| compound | symmetry | case | functional | result |
|---|---|---|---|---|
| scandium aluminate (ScAlO₃) | C2/c, no. 15 | - | PBEsol | lowest optical phonon at the zone centre (negative if imaginary) -182.7 cm⁻¹ |
| Al₂CoCu | P4/mmm, no. 123 | +2.4% axial strain along [110] at fixed cross-section | LDA | density of states within about 0.2 eV of the Fermi level 0.514 states/eV per atom; mean Fermi velocity 4.310 10⁵ m/s; energy relative to the unstrained cell 6.777 meV/atom; uniaxial stress, positive in tension 7.290 GPa |
| VSeO₅ | Pnma, no. 62 | in the unit cell of SnSeO₅ | r2SCAN | computed band gap 0.0 eV |
| Hf2ZrC3 | P21/m | - | MACE-MPA-0 (machine-learned potential) | formation energy -1.0 eV per atom |
| TiMoN₂ | P-6m2, no. 187 | - | r2SCAN | formation energy -1.1 eV per atom |
| Pb₂HfSnO₆ | Fm-3m, no. 225 | - | PBEsol | density 9.806 g/cm³; mean distance to the nearest neighbour 2.213 Å; lattice constant a 8.178 Å; mean distance from the Sn site to its 6 nearest neighbours 2.043 Å |
| HfNbCSi | R3m, no. 160 | - | PET-OMat-S (machine-learned potential) | elastic constant C44 31.37 GPa; Poisson's ratio (Hill average) 0.375; longitudinal speed of sound in a polycrystal 5.131 km/s; transverse speed of sound in a polycrystal 2.292 km/s; elastic Debye temperature 312.2 K |
| CuCd2ZnO4 | P3m1 | - | SevenNet-l3i5 (machine-learned potential) | bulk modulus 109 GPa |